thermal ALD of TaN on N-terminated ε-TaN(10-11) from TaF5, then NH3, doses: 10 Pa for 2 s then 100 Pa for 10 s, with 5 s purges by a mean-field microkinetic model on optB88-vdW//rev-vdW-DF2 (worse than guessing on published processes) (remark: this model missed its lab check; the model lacks some of a nitride's states, so a lack of growth may be false; no growth of TaN; that may be false, as this functional puts deposition too far uphill) => net N atom uptake per ALD cycle at 200 °C 0.00 atoms/nm², net Ta atom uptake per ALD cycle at 200 °C 0.00 atoms/nm², net N atom uptake per ALD cycle at 300 °C 0.00 atoms/nm², net Ta atom uptake per ALD cycle at 300 °C 0.00 atoms/nm², net N atom uptake per ALD cycle at 400 °C 0.14 atoms/nm², net Ta atom uptake per ALD cycle at 400 °C 0.091 atoms/nm²
thermal atomic layer deposition of TiN from TiBr₄ followed by (CH₃)₂NNH₂ on the mixed N/Ti-terminated TiN(100) surface, doses: 10 Pa for 2 s then 100 Pa for 10 s, with 5 s purges by a mean-field microkinetic model on optB88-vdW//rev-vdW-DF2 (worse than guessing on published processes) (remark: this model missed its lab check; the model lacks some of a nitride's states, so a lack of growth may be false; no growth of TiN; that may be false, as this functional puts deposition too far uphill) => net N atom uptake per ALD cycle at 400 °C 0.018 atoms/nm², net Ti atom uptake per ALD cycle at 400 °C 0.018 atoms/nm²